S replacing P (site 3 of 6) in Ga₄In₃P₆As (Imm2) (1 out of 12) was studied in HSE06 hybrid DFT (remark: doubtful: it includes the strain energy of another functional's geometry), where its ΔE_sub equals 0.73 eV.
Within HISS+SOC, V₂ZrCaO₈(100) (I-4m2) (7.0 Å thin film) is found to have an ionisation energy of 9.21 eV.